Calculated properties

Q: What does r2SCAN meta-GGA give for ReIrAl3 [I4_1/amd, No. 141]?
A: The ρ_calc is 11.00 g/cc, the E_hull (compound itself excluded from the hull) is 71 meV per atom, the energy of cohesion is 5.66 eV atom⁻¹ and the total density of states (TDOS) at E_F is 0.28 per eV per atom.

Q: What does r²SCAN+D4 give for Ra4Hg4As [P-3m1, No. 164]?
A: The bulk modulus is 17 GPa.